Calculated properties

Q: What does r²SCAN give for a nitrogen-on-oxygen substitution next to a scandium-on-zirconium substitution in baddeleyite (zirconia) (charge state +4, 3-fold coordinated O site, C1 symmetry) (remark: the structure may be metastable in r2SCAN)?
A: The average distance between the defect N and its 2 neighbouring O atoms in a supercell of 72 lattice sites sampled at a single k-point is 1.397 angstrom and the net integrated spin magnetization is 0 μ_B.